Computed values

Calculations on In4AlP4Bi (Imm2, no. 44) with r²SCAN+SOC yield a V/N of 26.7 Å³ per atom. Calculations on CsZnP (P63/mmc, no. 194) with TM yield a direction-averaged hole mass mh (harmonic mean) of 0.209 m_e. With r2SCAN, we obtain for MgLu2SiO6 (R-3, no. 148) a V/N of 10.1 Å³ per atom. With PET-MAD-S 1.6 (machine-learned potential), we obtain for CsRb2AuF4 (Imm2, no. 44) (remark: without LO-TO splitting) a top zone-centre optical mode of 341 cm-1. With r2SCAN, we obtain for HfTe (I41md, no. 109) a formation energy per atom of -0.74 eV atom⁻¹. Calculations on AlSeCl (P-1) with HSE06+D3 yield a V/N of 27.6 Å³ per atom. Calculations on SrPtAl (P-62m) with vdW-DF-cx yield a V/N of 21.4 Å³ per atom. With HSE06, we obtain for KLiCu2Br4 (I222) (+0.5% uniaxial strain along [010]) a lowest zone-center optical phonon frequency (negative if imaginary) of 31.75 cm-1. Calculations on VRuNi (P-6m2, no. 187) with HSE06 (remark: without LO-TO splitting) yield a top zone-centre optical mode of 286 cm-1. With r2SCAN, we obtain for Fe2CrCSn (P4/mmm, no. 123) a net magnetization of 1.30 Bohr magnetons per atom. With WC, we obtain for ordered Sr0.5Ba0.5CuAs (P-3m1, no. 164) an average DOS within approximately ±0.2 eV of the Fermi level of 0.115 states/eV per atom. Calculations on KCN (Pmmn) with revPBE0 yield a V/N of 24.5 Å³ per atom.